First-principles data

When CdI2-type CoBr₂ is calculated with r2SCAN, the cohesive energy per atom is 3.10 eV per atom. Experimentally, it has a cohesive energy of 3.1 eV per atom.
When BaMn2P2 in I4/mmm is calculated with vdW-DF-cx, the isotropic modulus of rigidity is 52.0 GPa, the polycrystalline Young's modulus E is 132 GPa, the effective isotropic Poisson ratio is 0.270, the C11 is 154 GPa, the C12 is 78.5 GPa and the C13 is 69.7 GPa.